Simulation summary

Crystal  Method  Remark  Reaction enthalpy at 298 K [kJ mol⁻¹]
the gas-phase reaction NbBr5 → NbBr4 + Br  ωB97M(2)//PBE0-D3(BJ)  not checked against measurements  212.9
gas-phase reaction Si(CH3)3(N(CH3)2) → Si(CH3)3(NCH3) + CH3  CCSD(T)//PBE0-D3(BJ)  -  351.1